DFT results

Formula	Space group	Case	Theory	Remark	Result
chlorinated monoclinic HfO2(-111), with 9.2 Cl per nm²	-	ligand transfer Cl* + Hdmae → dmae* + HCl (dmae = 2-dimethylaminoethoxide), which hands dmae to a top Hf atom (originally bonded to 4 O and 3 Cl), 1.31 nm² cell	r2SCAN+rVV10	includes the strain of a crowded layer	oxygen-hafnium distance in the transition-state geometry, for the bond that forms 2.02 Å; hydrogen-chlorine distance in the transition-state geometry, for the bond that forms 1.42 Å; hydrogen-oxygen distance in the transition-state geometry, for the bond that breaks 1.37 Å; chlorine-hafnium distance in the transition-state geometry, for the bond that breaks 4.19 Å; lower bound on the magnitude of the transition-state imaginary frequency 93 cm⁻¹
a-Ga-Zn-O (cation ratio Ga:Zn = 1:2)	-	O atom (of a hydroxyl; neighbours Ga at 1.92 Å (which has 4 O), Zn at 2.03 Å (4 O), Zn at 2.25 Å (5 O); H at 0.982 Å; 0.98 Å from the defect) at an O vacancy holding two H (charge +2; as one H on metal and a hydroxyl; the missing O was bonded to 4 Zn; nearest metals Zn at 1.8 Å, Zn at 1.9 Å, Zn at 2.1 Å, Zn at 2.4 Å and Zn at 3.4 Å)	DFT-r2SCAN	not checked against measurements; a learned potential made the glass; without the cell's charged background, about 0.2 eV higher per unit of positive charge; with the core hole its sign may differ	initial-state O 1s core-level shift (CLS) from the mean O binding energy in the defect-free film 0.56 eV; initial-state O 1s core-level binding energy shift relative to the same atom in the defect-free structure 1.09 eV
amorphous Ga-Zn oxide (Ga:Zn = 1:5)	-	O atom (bonded to 1 Ga and 3 Zn; 3.84 Å from the defect) at an O vacancy holding two H (charge +2; as one H on metal and a hydroxyl; the missing O was bonded to 4 Zn; nearest metals Zn at 1.9 Å, Zn at 2.0 Å, Zn at 2.4 Å, Zn at 2.7 Å and Zn at 3.5 Å)	LAK on r2SCAN geometries	such values missed their lab check; a learned potential made the glass	¹⁷O quadrupole coupling constant (C_Q) 2.30 MHz
Ge vacancy near the SiO2/strained Si0.75Ge0.25(110) interface (in-plane lattice parameter of Si)	-	8.7 Å into Si0.75Ge0.25 from interface 1, local environment 2 Ge + 2 Si	TASK	one site in one model; the same calculation in HSE06 missed its lab check	E_t − E_v (0/-1), Si0.75Ge0.25 0.33 eV; E_t − E_v (-1/-2), Si0.75Ge0.25 0.75 eV
bare WC(0001), ending in W	-	ordered monolayer of the carboxylic acid C5H10O2 (R-COOH → RCOO* + ½ H2, R = butyl), 4.55 molecules per nm², 1 per cell	BEEF-vdW on rev-vdW-DF2 geometries	not checked against measurements	surface work function prior to functionalisation 5.09 eV
gallium nitride	P6_3mc, No. 186	Ni_Ga at a perfect a-type screw dislocation in the basal plane, Burgers vector 1/3⟨11-20⟩, line along ⟨11-20⟩, core structure: shuffle set, in the middle of a six-membered ring, one defect per 12.7 Å of line	HSE06 on r2SCAN geometries	the same calculation in r2SCAN missed its lab check in Si	defect–dislocation binding energy at E_F = E_V + 0.16 eV, positive for attraction 1.66 eV; defect–dislocation binding energy at E_F = E_V + 2.98 eV, positive for attraction 0.91 eV
substitutionally Mo-doped MgZnO2 (Pmc21, 6.25% of Zn sites, 1.3×10²¹ cm⁻³)	-	ordered alloy, periodic array of neutral dopants, at the undoped r2SCAN lattice, site symmetry 1, no spin-orbit coupling	HSE06 on r2SCAN geometries	not checked against measurements; another form is close in energy, and other methods may prefer it	theoretical band-centre energy of the second-lowest majority-spin gap-state band, referenced to the VBM 3.27 eV; theoretical lower edge of the second-lowest majority-spin in-gap impurity band relative to the valence band maximum 3.10 eV; theoretical upper edge of the second-lowest majority-channel impurity band within the gap, above the valence-band edge 3.40 eV; band filling of the second-lowest majority-channel impurity band inside the gap 100 %; share on Mo of the second-lowest majority-spin impurity band in the gap 66 %; proportion of the second-lowest in-gap impurity band localised on the neighbours of Mo (majority spin) 20 %
AlH(CH3)2 adsorbed on Al-terminated θ-CuAl2(001) precovered with 2.2 hfac per nm²	-	1.83 nm² cell, hfac: hexafluoroacetylacetonate	rev-vdW-DF2	this method missed its lab check on clean surfaces; the layer rearranges into a lower form than its reference; the search may have missed a lower arrangement of the layer	adsorption energy, with more negative values meaning stronger binding -1.45 eV
ZrB2	P6/mmm	Y migration by the vacancy mechanism, on Zr's site, paired with a vacancy of Zr	DFT-r2SCAN	this method missed its lab check; may not be converged with the cell's size	Q at fixed vacancy concentration 6.13 eV
hydroxylated bixbyite Y2O3(111), with 3.1 bridging OH per nm²	-	reaction O-H* + InMe3 → O-InMe2* + CH4 (first ligand exchange), 1.94 nm² cell	r2SCAN+rVV10	not checked against measurements	E_ads of the unreacted molecule (negative = bound) -1.96 eV; energy of the separated products relative to the separated reactants -1.70 eV; reaction energy excluding product desorption (separated reactants to adsorbed products) -1.91 eV; E_des (product) 0.21 eV
CH2N(CH2)CH2(ads) → CH2N(CH)CH2(ads) + H(ads) on the Pt(111) surface	-	-	optB88-vdW//rev-vdW-DF2	not checked against measurements	reaction energy at infinite separation of the adsorbed species 1.02 eV
Ge at the coincidence interface of Ru(0001) with β-Si3N4(0001)	-	one solute atom per 1.58 nm², matched at 25:3 surface cells, rotated by 30°, Si3N4 strained by 2.6% and 2.6%	DFT-r2SCAN	not checked against measurements; an idealized interface, with no sites tried inside the Si3N4; the fracture surfaces are metastable; includes a transfer of charge that parted faces wouldn't have	solute segregation energy to the free Si3N4 fracture surface relative to a substitutional site in bulk Ru (negative if bound) -0.22 eV
RuO4(a) → RuO3(a) + O(a) on the Ru(10-15) surface with a preadsorbed hydrogen density of 14.8 atoms/nm²	-	lateral cell area: 1.35 nm²	harmonic transition-state theory on RPBE//rev-vdW-DF2	the layer has a lower arrangement that the search missed; may be too fast, as any rise to the separated fragments isn't counted; further bonds break past the saddle	log10 of the reactive sticking coefficient at 300 °C, neglecting site blocking by the layer 0.0
transition state for protolytic cleavage in the gas-phase reaction of WOCl4 and CH3C(O)OH to form WO(CH3C(O)O)Cl3 plus HCl	-	on the singlet potential energy surface	ωB97X-D3(BJ)	-	H···Cl separation in the nascent bond 1.29 Å; forming-bond H-Cl Mayer BO 0.95
bare NiAl(110)	-	ordered monolayer of the thiol C18H38S (R-SH → RS* + ½ H2, R = octadecyl), 3.46 molecules per nm², 2 per cell	optB88-vdW on rev-vdW-DF2 geometries	not checked against measurements; noisy by about 0.05 eV	surface work function prior to functionalisation 4.90 eV
α-cristobalite SiO2(101) with 4.9 single silanols per nm²	-	reaction O-BH2* + H2O → O-BH(OH)* + H2 (co-reactant's ligand exchange; following O-H* + BH3 → O-BH2* + H2; the grafted B is bonded to one O of the surface), 1.63 nm² cell	rev-vdW-DF2//r2SCAN+rVV10	not checked against measurements	binding energy of the reactant to the surface (negative if bound) -0.86 eV; reaction energy with reactants and products at infinite separation -1.36 eV; reaction energy ΔE at the best site sampled, with reactants and products at infinite separation -1.54 eV; energy change on going from infinitely separated reactants to surface-bound products, before any desorb -1.41 eV; energy cost of releasing the product molecule from the surface into the gas phase 0.05 eV